Simulation summary

We ran a learned potential on KW2SbO8 (space group P1, #1) (pair: K Sb) and found that its MLIP energy of the most stable alternative ordering relative to the crystal (smallest cells, or any cell if clearly below the crystal, relaxed with the MLIP but not DFT) is -13 meV per atom.